A surface Hf atom (bonded to 7 O, and to Cl of the adsorbate; 3.8 Å below the adsorbate-free surface's top heavy atom) beside intact adsorbed BCl3 on am-HfO₂ with a surface F concentration of 6.7 at./nm² (at a coverage of 0.84/nm²) was studied in HSE06 ΔSCF on r2SCAN+rVV10 geometries (remark: its lab check passed, but had no case like this; one small patch, and a learned potential made the glass; the surface is metastable, as it has a lower form; its calibration, in a metal, may not carry over; less sure for a transition metal in a compound), where its Hf 4f7/2 core-level binding energy (CLBE, from the surface's pre-adsorption vacuum level, aligned to one measured peak) equals 22.60 eV.